DFT results

compound & system & method & remark & net Bader charge of the germanium atom under attack [e] & AIM charge on the departing germanium atom [e] & net Bader charge on the reacting molecule's F [e] & Bader effective charge of the H atom that undergoes transfer [e] \\
\hline
amorphous GeSe network & reaction Ge-Ge + HF → Ge-F + H-Ge of one molecule with one Ge-Ge bond, at one 2.5 Å bond picked for a low product, with the attacked Ge bonded to 3 Se and 1 Ge, and the leaving Ge to 4 Ge at angles of 82°, 107° and 112° to the bond, in the product & r2SCAN+rVV10 & a learned potential made the glass & 1.36 & 0.33 & -0.74 & -0.29 \\